Simulation summary

Within r2SCAN+rVV10, NiAl(110) on top of Ti-terminated Ti₂AlN(0001) is found to have a work of separation of 4.40 J/m², a work of adhesion (at most twice the metal's surface energy) of 4.00 J/m², a contact angle of 0 degrees and a spacing of 2.16 Å.